| crystal | space group | system | functional | remark | result |
|---|---|---|---|---|---|
| CdCN2 | R-3m | Mg on Cd's site, in equilibrium with the phases into which the crystal would decompose | r2SCAN with HSE06 band edges | further charges may be stable | E_f(q = 0, E_F = E_VBM) 0.00 eV |
| kyanite-type Al2GeO5 | - | F-on-O substitution (FO), 2i site, fractional coordinates 0.32, 0.12, 0.32, growth regime where this defect forms most readily | r2SCAN with HSE06 band edges | - | E_f(q = +1, E_F = E_VBM) -2.27 eV; E_f(q = -1, E_F = E_VBM) 8.70 eV |